Computed values

an isolated pair of neutral Na and Ge atoms, lowest electronic state found, spin-unrestricted by scalar-relativistic r2SCAN => ⟨S²⟩(R = 0.45 Å) 0.76, ⟨S²⟩(R = 0.5 Å) 0.76, ⟨S²⟩(R = 0.6 Å) 0.76, ⟨S²⟩(R = 0.7 Å) 0.76, ⟨S²⟩(R = 0.8 Å) 0.76, ⟨S²⟩(R = 0.9 Å) 0.76
aqueous conversion of [Ce(OH)3(H2O)4]⁺ (pentagonal bipyramidal, singlet) to [Ce(OH)3(H2O)3]⁺ (octahedral, singlet), reaction balanced with liquid water by PBE0-D3(BJ)/SMD//B3LYP-D4 with no outer waters (remark: not checked against measurements) => standard Gibbs free energy change at 25 °C -6.0 kJ/mol
a-InGaZnO4, In atom (bonded to 5 O and 1 H; to 6 O without the defect; 2.14 Å from the defect) at an O vacancy holding two H (charge 0; as two H on metals; the missing O was bonded to 3 In and 1 Zn; nearest metals In at 2.1 Å, In at 2.3 Å, Zn at 2.3 Å, In at 2.4 Å and Zn at 2.9 Å) by r2SCAN meta-GGA (remark: such values missed their lab check, which had only other elements; a learned potential made the glass; includes a lasting rearrangement of the glass) => ¹¹⁵In quadrupole coupling C_Q (eQV_zz/h) 190 MHz, quadrupolar asymmetry 0.48
F atom loss from gaseous SeO2F to form SeO2 by ωB97M-V//ωB97X-D3(BJ) (remark: not checked against measurements) => bond dissociation energy D_0 1.81 eV
monoclinic hafnium dioxide, selenium at the oxygen position (Se_O), at the O site with 4 Hf neighbors (average distance 2.20 Å), spin moment 0 μB in the +6 charge state and 1 μB in the +5 charge state, with the +6 charge state in a metastable structure by r2SCAN meta-GGA (remark: it has rearranged away from the named sites; one charge is never the lowest (negative U); an unsure charge correction; one vibration describes it poorly; one charge would lose its carrier to a band; such values missed their lab check) => effective vibrational energy ħΩ of the charge +6 state along the +6/+5 configuration coordinate 20 meV, Huang–Rhys factor S for relaxation in charge state +5 from the geometry of charge state +6 150, effective vibrational energy ħΩ of the charge +5 state along the +6/+5 configuration coordinate 19 meV, free-to-bound emission linewidth at 0 K (electron capture in charge state +6) 0.57 eV
surface reaction CCHCCHO(ads) + O(ads) → CCHCCO(ads) + OH(ads) on Ru(10-15) by r2SCAN+rVV10//rev-vdW-DF2 (remark: not checked against measurements) => energy of reaction with all species adsorbed separately 0.51 eV
Cu (Fm-3m), Mg on Cu's site by r2SCAN meta-GGA (remark: the same calculation in PBEsol missed its lab check) => isotropic elastic dipole (positive for lattice expansion) 5.5 eV
Si–Br bond cleavage by F⁻ in SiH(SiH3)2–Br (a cluster model of halogen-etched silicon) in aqueous solution, 1 M etchant, 3 more waters treated explicitly, associative channel by r2SCAN-D4/SMD//B3LYP-D4 (remark: this method missed its lab check; no saddle was found, so a constrained structure stands in for it) => Gibbs free energy change at 25 °C from the separated reactants to transition state 1 (Si-F bond-forming step) 32.0 kJ/mol, ΔG of TS2 vs. separated reactants (Si–Br cleavage, 25 °C) -8.6 kJ/mol
TiO2 in the anatase structure with Ti-site substitution of 7 Ge per 8 f.u., SQS, no configurational averaging, zero stress, space group: P-42m by r2SCAN+rVV10 (remark: not checked against measurements) => effective coordination number (ECoN) of Ti 6, largest deviation of Ti from its ideal lattice site 0.00 Å, largest deviation of O from its ideal lattice site 0.06 Å
ZnO (P63mc) with F on 2.78% of the O sites (1.2×10²¹ cm⁻³), periodic array of neutral dopants, at the undoped r2SCAN lattice, no spin-orbit coupling by r2SCAN meta-GGA (remark: the same calculation in HSE06 missed its lab check) => Fermi level position with respect to the valence band edge (E_F − E_v) 2.376 eV, optical band gap widening 1.281 eV, conduction-electron optical mass m_opt 0.474 m_0, intraband plasma frequency 1.85 eV
hexagonal indium mononitride (P6_3mc, #186), threading screw dislocation (TSD), pure screw, b = [0001] along its own line, minimum-energy core found, supercell with a ±b pair spaced 20 Å apart by LAK on r2SCAN geometries (remark: the same calculation in HSE06 missed its lab check; the cell has little or no gap, so it may not be converged) => energy of the highest occupied state above the bulk valence band maximum, for a bulk band gap of 0.23 eV 0.94 eV, energy of the lowest empty state with respect to the top of the bulk valence band, at a bulk energy gap of 0.23 eV 1.06 eV
isolated Mn atom on suspended defect-free single-layer h-BN, strained 4% biaxially in tension, at its adsorption site by r2SCAN+rVV10 (remark: this method missed its lab check) => atom–sheet distance, measured from the sheet's mid-plane 3.43 Å
intermediate in the aqueous cleavage of the Si-O bond of Si(OH)-O at a bridgehead of the cage Si(OSiH2O)3SiH (a cluster model of SiO2) by water, 3 further explicit waters, in pure water, associative path; at this point: adduct by ωB97M-V/SMD//B3LYP-D4 => Wiberg bond index of the Si–O bond to the leaving group 0.58, intrinsic atomic orbital (IAO) charge on the Si center 1.87 e, IAO charge on the leaving O -1.02 e
β-Si3N4 (0001) facet functionalized with NH2 at 6.0/nm² and NH at 6.0/nm², Si atom (in Cl4Si2; bonded to 3 Cl and Si, and to N of the surface) of the adsorbed product of the step N-H* + N-Si(SiCl3)Cl2* → (N)2Si(SiCl3)Cl* + HCl (earlier: Si2Cl6 binds at N-H and loses Cl as HCl; SiCl3 = trichlorosilyl), coverage = 0.67/nm2 by r2SCAN on r2SCAN+rVV10 geometries (remark: the product may have lower forms) => Bader effective charge of silicon in the ground state 2.21 e, QTAIM charge of Si in the presence of the core hole, including the hole's charge 1.28 e, Bader electron gain ΔN of the adsorbate in response to core ionization (overestimates the transferred charge) 0.36
polar orthorhombic (Pca21) HfO2 with Si on 6.25% of the cation sites, (111) layer biaxially strained by +2%, one Hf30Si2O64 quasirandom cell, no configurational averaging by r2SCAN+rVV10 (remark: not checked against measurements; the polar phase is strongly distorted) => a-axis length 5.316 Å, unit-cell parameter b 5.035 Å, c-axis lattice parameter 5.029 Å
bilayer of a-SiO2 on top of a-InGaZnO4, Zn atom (bonded to 4 O at 1.94 to 2.05 Å; 0.1 Å into the amorphous InGaZnO4 from the interface) in a stack by HSE06 hybrid DFT (remark: one small model of the interface) => Zn IAO charge (ground state) 1.53 e